Simulation summary

| Formula | Space group | Method | net magnetization [Bohr magnetons per atom] |
|---|---|---|---|
| TiAsS | Immm, orthorhombic | PBE | 0.00 |
| WMoO<sub>6</sub> | Pmn2<sub>1</sub>, orthorhombic | r2SCAN | 0.00 |
| AgLa<sub>3</sub>O<sub>5</sub> | Pm, monoclinic | r2SCAN | 0.00 |
| MoAlB MAB phase | Cmcm | r²SCAN+rVV10 | 0.00 |
| AgIn<sub>2</sub>I<sub>3</sub> | R-3, rhombohedral | r²SCAN+rVV10 | 0.00 |
| Na2SnCl6 | R3 | r²SCAN+rVV10 | 0.00 |
| CaY2Cu4 | Immm | r2SCAN | 0.00 |
| Cd2P2O7 | C2/m | r2SCAN | 0.00 |